Calculations on a substitutional cobalt impurity at the gallium site (site 1 of 2) in AlGa2InO6 (Cm) (site fraction 1/6) with GGA-PBEsol yield a net spin moment of the cell of 4 μB and a largest spin moment on one atom of 2.605 μB.

With optB88-vdW, we obtain for a substitutional gallium impurity at the cadmium site in Cr2CdS4 (I41/amd) (site fraction 1/4) (remark: doubtful: the moment doesn't fit the electron count, so bands are partly filled on this k-mesh) a net spin moment of the cell of 23.16 μB and a largest spin moment on one atom of 3.008 μB.